We ran r2SCAN on Zr3O2 in P6/mmm (no spin) and found that its mass per unit volume is 6.86 g/cc, its E_coh is 6.83 eV per atom and its DOS at the Fermi level is 0.287 per eV per atom.
When Sb14B19N19Te14S7 in P3, trigonal is calculated with r2SCAN+rVV10, the calculated energy gap is 1.01 eV.
When Pt2TiGe in Cmcm, orthorhombic is calculated with r2SCAN, the ΔHf is -0.72 eV per atom.
When ScIn5S4 in P2/m is calculated with r2SCAN+rVV10, the volume per atom is 25.6 Å3/atom.
When RbNdTa2O6 in P1 is calculated with r2SCAN, the ΔHf is -2.98 eV per atom.
When Y2TaPdS6 in P2_1/m, monoclinic is calculated with r2SCAN+rVV10, the ΔHf is -1.49 eV per atom.
We ran r2SCAN+U on ScGaTiO5 in P2_12_12_1, orthorhombic (no spin) and found that its mass per unit volume is 4.49 g/cc.
When a (01-15)-oriented surface of As7Te7Cl6F in R3, rhombohedral is calculated with r2SCAN+rVV10, the surface energy σ is 0.29 J m-2.